Calculations on Cd2HfSnO6 (R3) with GGA-PBEsol yield a low-frequency dielectric constant of 21.

With GGA-PBEsol, we obtain for Hf₂TaCN (R3m) a c33 of 451.7 GPa, a c44 of 144.4 GPa, a directionally averaged bare plasma frequency of 3.019 eV, a free-carrier plasma energy in the ab plane of 2.763 eV, a bare c-axis plasma frequency ω_p,c of 3.475 eV and a direction-averaged ρλ of 25.64 10⁻¹⁶ Ω m².